Calculated properties

Q: What does HSE12s give for the (1 1 0) surface of BiAuSr2 (space group Fm-3m, No. 225) (8.3 Å thin film) (remark: doubtful: the gap is so narrow that the bands may be crossed or inverted)?
A: The calculated bandgap is 0.06 eV.

Q: What does DFT-r2SCAN give for the (0 1 0) surface of Ag3Ni2PtO6 (space group C2/m, No. 12) (4.5 Å thin film)?
A: The γ_surf is 1.05 J/m².